Within HSE06, the point defect Ga_Sn in Sn3PtIr2La3 [P31m] (1 out of 9) (remark: doubtful: it includes the strain energy of another functional's geometry) is found to have a substitution energy E_sub of 0.4 eV.
The point defect Rb_Ba in IrBa2O4 [I4/mmm] (1 out of 10) was studied in PBEsol, where its DOS within ~0.4 eV of E_F equals 0.485 states/eV per atom.
Within PBEsol, Cd2Zn3Te5 [Cm] is found to have a calculated widest band gap in the vicinity of the Fermi level of 0.906 eV and a calculated E_gap (HOMO-LUMO) of 0.906 eV. In the lab, Cd0.4Zn0.6Te (alloy, zinc blende, F-43m) shows an optical gap of 1.7 eV (film, direct; thermally evaporated, annealed at 400 C in Ar, UV-VIS-NIR spectroscopy).
A (100) surface slab of InPd2Y2 (approximately 8 Å thick, with Ge on the outermost Pd sites) was studied in LDA, where its DOS within ~0.2 eV of E_F equals 0.596 states/eV per atom.
Within PBEsol, the point defect Mn_Co^0 in Al3Co2Mn [P4/mmm] (24 atoms/cell) is found to have a DOS within ~0.4 eV of E_F of 0.587 states/eV per atom, a spin polarization near the Fermi level of -33.73 %, a total magnetic moment per cell of 8.341 Bohr magnetons and a highest spin magnetic moment among all atomic sites of 2.045 Bohr magnetons.
The (100) face of Rh7V3 [C2/m] (13.3 Å thin film) was studied in PBEsol, where its DOS within ~0.2 eV of E_F equals 0.935 states/eV per atom.
Within r2SCAN, Sr2AuBi [Fm-3m] is found to have an average volume per atom of 32 Å^3/atom.
Mn2CrSi [Fm-3m] was studied in HSE12s, where its DOS within ~0.4 eV of E_F equals 0.143 states/eV per atom.